DFT results

Ba (Im-3m)
functional: PBEsol
B_0: 9 GPa
lab value: bulk modulus 9.6 GPa (bcc)

cubic Cu3Sn (Pm-3m, no. 221), on the lattice of Pt3Sn
functional: PBEsol
⟨d_NN⟩: 2.833 Å
mean distance d_avg of the 12 nearest atoms from the Cu site: 2.833 Å

V6PtPd (P4/mmm), +0.5% biaxial strain in the (001) plane
functional: MACE-MPA-0 (machine-learned potential)
E_strained − E_unstrained: 0.307 meV/atom
average in-plane stress (tensile positive): 0.712 GPa

SnS, 2D sheet
functional: r2SCAN
remark: doubtful: it relaxed to a cell whose proportions differ from the given one's by over 8%
conduction band minimum below the vacuum level: 3.09 eV